Sn2ZnCuCa (space group I-4m2, no. 119) was studied in r2SCAN, where its wavelength (dip in reflectance) equals 690 nm and its reflectance (dip in reflectance) equals 44 %.
K2MgHF3 (space group Immm) was studied in r2SCAN, where its energy above hull equals 17 meV/atom, its cohesive energy equals 3.82 eV/atom and its density equals 2.60 g/cm³.
NaEuSe2O8 (space group P-1, no. 2) was studied in r2SCAN, where its energy above hull equals 0.0 meV/atom, its cohesive energy equals 4.11 eV/atom and its density equals 4.61 g/cm³.
Within r2SCAN, Co3SnN (space group Fd-3m) is found to have a plasma frequency of 1.64 eV, a rms Fermi velocity of 1.77 ×10⁵ m/s and a resistivity times mean free path of 43.0 ×10⁻¹⁶ Ω m².